{"formula": "Al4PAs2Sb", "sg": "P3m1", "case": "(11-20) surface, 10.2 Å film", "xc": "r²SCAN+D3(BJ)", "theoretical band gap [eV]": 1.40}
{"formula": "tetragonal ZrHf3O8", "sg": "P-42m, tetragonal", "xc": "LAK", "remark": "doubtful: it includes the strain energy of another functional's geometry", "energy of formation [eV/atom]": -3.87}